We ran r²SCAN+rVV10 on a-B–C–H (28 at.% B, 65 at.% C and 7 at.% H, 3.063 g/cm3) (remark: a learned potential made the glass; the glass is under strong stress; this method failed its lab check; its conductivities tend to be low) and found that its Allen-Feldman thermal conductivity (100 K) is 0.431 W/(m K), its Allen-Feldman thermal conductivity (150 K) is 0.849 W/(m K), its Allen-Feldman thermal conductivity (200 K) is 1.29 W/(m K), its Allen-Feldman thermal conductivity (250 K) is 1.70 W/(m K), its Allen-Feldman thermal conductivity (400 K) is 2.58 W/(m K) and its Allen-Feldman thermal conductivity (500 K) is 2.93 W/(m K).

We ran r²SCAN+rVV10 on amorphous Al74Si26 oxynitride with 11% N (remark: a learned potential made the glass; this method failed its lab check; its conductivities tend to be low) and found that its Allen-Feldman thermal conductivity (100 K) is 0.519 W/(m K), its Allen-Feldman thermal conductivity (150 K) is 0.817 W/(m K), its Allen-Feldman thermal conductivity (200 K) is 1.04 W/(m K), its Allen-Feldman thermal conductivity (250 K) is 1.21 W/(m K), its Allen-Feldman thermal conductivity (400 K) is 1.49 W/(m K) and its Allen-Feldman thermal conductivity (500 K) is 1.59 W/(m K).